Calculated properties

Ba0.762Ca2.238SnO [Pm-3m], random alloy | r2SCAN+rVV10 | formation energy -1.74 eV/atom
Ca7NbSi2N9 [P2_1/m] | r2SCAN | formation energy -1.40 eV/atom
ZnTa0.5Sb1.5O6 [P4_2/mnm], randomly mixed alloy | r2SCAN | formation energy -1.90 eV/atom
Sr3NiInO6 [C2/c] | r2SCAN+U | formation energy -2.41 eV/atom
BaSr2Ni [Cmcm] | r2SCAN+rVV10 | formation energy 0.10 eV/atom
Co2Fe0.25V0.75Al [Fm-3m], random alloy | r2SCAN | formation energy -0.42 eV/atom
Rh2AsTe [P4mm] | r2SCAN+rVV10 | formation energy -0.38 eV/atom
AgIn0.1Al0.9Te2 [I-42d], random alloy | r2SCAN+rVV10 | formation energy -0.39 eV/atom